Compound	Space group	Case	Functional	Remark	Result	measured
tetragonal Ti-Cu-Sn compound TiCuSn4(101) surface	P4/mcc, No. 124	6.3 Å film	DFT-PBEsol	-	average distance from each atom to its closest neighbor 2.674 angstrom; vertical distance between the film's topmost and bottommost nuclei 4.817 angstrom; minimum distance between any two atoms 2.471 angstrom	-
cubic rubidium silver rhodium chloride (Rb2AgRhCl6)	Fm-3m, No. 225	(110) slab, 10.5 Å film	DFT-PBEsol	doubtful: the gap is so narrow that the bands may be crossed or inverted	calculated minimum vertical band gap 0.126 eV	-
tetragonal MgTi2Pt2CuZn2	P-4m2, No. 115	neutral Cu_Ti, 32-atom cell, from the pure elements	DFT-PBEsol	-	defect formation energy 1.22 eV	-
cubic manganese oxide (Mn2O3)	Ia-3, No. 206	neutral V_Mn (site 1 of 2), 40-atom cell	optB86b-vdW+U	-	cell spin magnetic moment 57 μB; max. atomic spin moment ms 3.965 μB	-
Gd2Ti2O7	Fd-3m	Eu substituting for Gd, 1 in 8	DFT-HSE06	-	calculated ε(lowest unoccupied) − ε(highest occupied) 3.272 eV; cell spin magnetic moment 55 μB; max. atomic spin moment ms 6.910 μB	-
tetragonal BaTiO3	-	Hf_Ti, 1 in 8	sX-LDA	-	calculated widest gap in the density of states around EF 3.466 eV; calculated ε(lowest unoccupied) − ε(highest occupied) 3.466 eV	BaTiO3 (P4mm): band gap 3.2 eV (undoped)
ScSnO2	R-3m	neutral Sc vacancy, 28-atom cell, from the pure elements	GAM	doubtful: it includes the strain energy of another functional's geometry	defect formation energy 6.57 eV	-
Rh7In	Fm-3m	neutral Rh vacancy (next to 2 In and 10 Rh), 32-atom cell	DFT-PBEsol	-	average DOS within approximately ±0.4 eV of the Fermi level 1.123 states/eV per atom	-